Calculated properties

compound & symmetry & theory & ΔH_f [eV per atom] \\
\hline
C₁₈H₁₃BrS & P1̄ & r²SCAN+rVV10 & 0.03 \\
Li2AgNbS4 & Pmn21 & r2SCAN & -1.08 \\
IrSbTe & P2₁/c & r2SCAN & -0.48 \\
L12 Al₃Lu & - & r2SCAN & -0.45 \\